Crystal, System, Theory, Remark, ¹⁷O quadrupolar coupling constant C_Q [MHz]
amorphous InGaZnO4 quenched at 270 K/ps, "O atom (bonded to 3 In and 1 Zn; 2.63 Å from the defect) at an O vacancy holding one H (charge -1; as H on metal; the missing O was bonded to 1 In, 1 Ga and 1 Zn; nearest metals Zn at 1.6 Å, In at 2.0 Å, Ga at 2.5 Å, Zn at 3.1 Å and Zn at 3.5 Å)", HSE06 on r²SCAN geometries, "such values missed their lab check; a learned potential made the glass; it may ionize in a larger cell; metals trap two of the electrons, and in HSE06 such forms are almost never as stable as charge +1; includes a lasting rearrangement of the glass", 2.43